Computed values

Compound  Space group  Functional  Result
La4TaN5  I4  r2SCAN  average La Bader charge 1.62 e; average Ta Bader charge 2.36 e; average N Bader charge -1.77 e
Fe₃Cm(BO₃)₄  No. 155  r²SCAN+U  average Fe Bader charge 2.02 e; average Bader charge of Cm 2.23 e; average B Bader charge 2.42 e; average O Bader charge -1.50 e
Au₆CuMn  No. 12  r2SCAN  average Mn Bader charge 1.09 e; average Cu Bader charge 0.41 e; average Au Bader charge -0.25 e
Au₈Sc  No. 139  r2SCAN  average Sc Bader charge 1.76 e; average Au Bader charge -0.22 e
In₃Au₄AgBa₂  No. 115  r2SCAN  average Ba Bader charge 1.35 e; average Ag Bader charge -0.11 e; average Au Bader charge -0.95 e; average In Bader charge 0.40 e
InCuNiMg  No. 216  r2SCAN  average Mg Bader charge 1.59 e; average Ni Bader charge -0.86 e; average Cu Bader charge -0.63 e; average In Bader charge -0.09 e
Ni₂Ag₅F₁₂  No. 12  r²SCAN+U  average Ag Bader charge 1.09 e; average Ni Bader charge 1.48 e; average F Bader charge -0.70 e
PtTlKF₆  No. 163  r2SCAN  average K Bader charge 0.92 e; average Tl Bader charge 0.93 e; average Pt Bader charge 2.01 e; average F Bader charge -0.64 e